DFT results

* C17H18Br2N2O [C2/c, no. 15]: HSE calculated VBM–CBM gap 2.90 eV
* Ti2Nb [P21/m, no. 11]: r²SCAN enthalpy of formation 0.06 eV per atom
* Ti5NbN6 [C2/m, no. 12]: r²SCAN volume-normalised absorption cross-section of a small spherical particle in water over 400–700 nm 48 μm²/μm³, volume-normalised absorption cross-section of a small spherical particle in water over 700–1350 nm 1.4 μm²/μm³
* Rb2SnIBr5 [I4mm, no. 107]: r²SCAN+rVV10 nearest-neighbour Sn–Br distance 2.62 angstrom, nearest-neighbour Sn–I distance 2.82 angstrom, nearest-neighbour Rb–Br distance 3.80 angstrom